crystal  symmetry  system  theory  remark  result
CoCrFeSi  F$\bar{4}$3m  -  PBE  doubtful  density of states within about 0.2 eV of the Fermi level 0.859 states/eV per atom; mean Fermi velocity 1.659 10⁵ m/s; spin polarisation near the Fermi level 29.41 %; largest spin moment on one atom 2.333 μB
GePt  -  (010) surface slab, t ≈ 7 Å, outermost Pt atoms replaced with Pd  r²SCAN  -  density of states within about 0.2 eV of the Fermi level 0.370 states/eV per atom
ordered RuGe$_{0.5}$Si$_{0.5}$  P4/mmm  (110) face, 4.2 Å thin film  PBEsol  -  density of states within about 0.2 eV of the Fermi level 0.892 states/eV per atom
D023 Al$_{3}$Hf  I4/mmm  (100) face, 3.9 Å thin film  PBE  -  density of states within about 0.2 eV of the Fermi level 0.536 states/eV per atom
PdPtSi$_{2}$  Pmn2$_{1}$  (010) face, 11.1 Å thin film  PBEsol  -  density of states within about 0.2 eV of the Fermi level 0.312 states/eV per atom
Ag$_{2}$PdSn  Pmn2$_{1}$  (100) face, 4.7 Å thin film  PBEsol  doubtful  density of states within about 0.2 eV of the Fermi level 0.442 states/eV per atom
Au$_{3}$Zn  Pm$\bar{3}$m  -  PBE  -  density of states within about 0.2 eV of the Fermi level 0.315 states/eV per atom; mean Fermi velocity 9.894 10⁵ m/s
hcp Ag  P63/mmc  (0001) surface, 19.1 Å film  SCC-DFTB (tight binding)  -  density of states within about 0.2 eV of the Fermi level 0.343 states/eV per atom
C54-Si$_{2}$Ti  -  -  PBE  -  density of states within about 0.2 eV of the Fermi level 0.369 states/eV per atom
TiSe  Pnma  (100) surface, 6.4 Å film  PBEsol  -  density of states within about 0.2 eV of the Fermi level 0.905 states/eV per atom
CoNiSi$_{4}$  P4/mmm  (101) face, 6.2 Å thin film  PBE+rVV10L  doubtful  density of states within about 0.2 eV of the Fermi level 0.222 states/eV per atom
Cu$_{2}$MoTi  Pmn2$_{1}$  -  PBE  -  density of states within about 0.2 eV of the Fermi level 1.125 states/eV per atom
WC-type MoP  -  -  r²SCAN  -  density of states within about 0.2 eV of the Fermi level 0.372 states/eV per atom; mean Fermi velocity 6.410 10⁵ m/s
ordered Hf$_{0.5}$Zr$_{0.5}$N  P$\bar{6}$m2  (11$\bar{2}$0) face, 7.9 Å thin film  optB88-vdW  -  density of states within about 0.2 eV of the Fermi level 0.485 states/eV per atom
B$_{4}$OsRu  Pmm2  (110) face, 9.7 Å thin film  PBE  -  density of states within about 0.2 eV of the Fermi level 0.312 states/eV per atom
N$_{3}$Ti$_{2}$Zr  Immm  (010) face, 6.6 Å thin film  PBE  -  density of states within about 0.2 eV of the Fermi level 0.426 states/eV per atom